Calculated properties

Compound  Symmetry  Case  Theory  Average lateral strain [%]
Hf2TaS2Se4  P3m1  +0.8% uniaxial strain along [0001]  r2SCAN+rVV10  -0.044